DFT results

Compound, Case, Theory, Remark, Result
elementary step CHCHCHCCCHO* + * → CHCHCHCCCO* + H* on Ru(10-11), -, harmonic transition-state theory on r2SCAN+rVV10//rev-vdW-DF2, the same calculation in rev-vdW-DF2 missed its lab check on barriers, "log10 kf(200 °C) in s⁻¹ 3.6; log10 kf(300 °C) in s⁻¹ 5.4; log10 kf(400 °C) in s⁻¹ 6.7; log10 kb (s⁻¹ per site, unit coverages) at 300 °C 3.6"
gas-phase dissociation SiF3(NHtBu) → SiF3 + NHtBu, -, B2GP-PLYP-D3(BJ)//ωB97X-D3(BJ), not checked against measurements, energy required to break the bond at T = 0 K 4.85 eV
gas-phase ion-pair formation e⁻ + CH2SiMe3 → SiMe3⁺ + CH2⁻ + e⁻, parent molecule: trimethylsilylmethyl radical, CCSD(T)//ωB97X-D3(BJ), not checked against measurements, thermochemical threshold at 0 K 9.96 eV
polar orthorhombic (Pca21) Hf0.5Zr0.5O2 with Ge on 6.25% of the cation sites, "(001) film at -3% biaxial strain, one quasi-random Hf15Zr15Ge2O64 cell", PBEsol, not checked against measurements, "mean static relative permittivity at constant strain 21.9; static dielectric constant normal to the film at fixed strain 23.7; mean high-frequency relative permittivity 5.34; static dielectric constant along the long a axis at fixed strain 19.5; ε22^S (static) 22.7; εcc(0) at fixed strain, c being the polar axis 23.7"
Cl at the Σ5 (310)[001] symmetric tilt grain boundary in fcc Rh, "most stable site, one solute atom per 0.91 nm²", r2SCAN, -, d_min(Cl-Rh) at the Cl solute 2.33 angstrom; net Bader charge of the Cl solute -0.45 e; Voronoi volume of the Cl solute 15.5 Å^3
HfAl2O5 glass, "reaction Al-O + NH3 → Al-NH2 + H-O of one molecule with one Al-O bond, at one 1.83 Å bond picked for a low transition state and for a low product, with the attacked Al bonded to 4 O, and the leaving O to 2 Al and 1 Hf at angles of 109° and 132° to the bond", PBE0-D3(BJ) on r2SCAN+rVV10 geometries, the same calculation in r2SCAN+rVV10 missed its lab check on reaction energies; a learned potential made the glass; other bonds change too; the search is unsure in glasses with a metal, "reaction energy ΔE referenced to the isolated molecule and the bare glass, negative if favorable -0.20 eV"
gas-phase dissociative electron attachment e⁻ + PdCl2(PMe3) → PdCl(PMe3)⁻ + Cl, -, ωB97M-V//ωB97X-D3(BJ), not checked against measurements, thermochemical threshold at 0 K 1.04 eV
dissociation step [Mg(HO2)(H2O)5]⁺ = [Mg(HO2)(OH)(H2O)4] + H⁺ (aqueous), "ligand, in any protonation state: peroxide", ωB97M-V/SMD//B3LYP-D4 with 12 explicit outer waters, this method missed its lab check; the method's mean absolute error on like measurements is 1.6 log units, acid ionization constant (pK_a) at 25 °C 11.0; ΔrG° at 25 °C 62.6 kJ mol⁻¹
H/Si(110) with one H atop every surface Si atom, "recoil ejection of SiH from the surface, kick 50° from the outward normal at a random open azimuth to the group SiH as a whole, which has 3 Si-Si bonds to the surface and whose Si lies 1.22 Å below the highest atom, 1.25 nm² cell at 0 K, one trajectory after a recoil of 12.64 eV", r2SCAN molecular dynamics, -, potential energy change at 8.91 fs 2.80 eV; potential energy change at 18.6 fs 4.78 eV; potential energy change at 28.6 fs 6.00 eV; potential energy change at 40.76 fs 6.33 eV; potential energy change at 54.9 fs 7.29 eV; potential energy change at 70.25 fs 7.75 eV
W(CH3)2 adsorbed on W(110), -, rev-vdW-DF2, this method missed its lab check, "formation energy (reference species: W(s), CH4(g), H2(g)) 0.87 eV"
"zinc- and hafnium-codoped wurtzite AlN, with 8.33% and 8.33% of cation sites occupied, respectively", "zero external stress, random alloy modelled by one Al40Zn4Hf4N48 SQS, no domain walls", LDA, not checked against measurements, "piezoelectric stress coefficient e33 1.93 C/m²; piezoelectric stress coefficient e31 -0.73 C/m²; piezoelectric stress coefficient e15 -0.35 C/m²; thin-film piezoelectric stress constant e31,f (clamped) -1.49 C/m²"
"L12 Al3Li(111) with a flat, clean surface", 111 Å² surface cell, r2SCAN + Boltzmann transport, this method missed its lab check on pure metals, "drift-momentum loss fraction 1 − p on electron scattering (specular = 0) 0.685; dρ/d(1/t) per surface in the thick-film limit 9.92 μΩ cm nm; drift-momentum loss fraction 1 − p on electron scattering, as calculated before relaxation (specular = 0) 0.683; surface-scattering contribution to the resistivity–thickness product per surface, thick-film limit, for fully diffuse scattering (p = 0) 14.48 μΩ cm nm"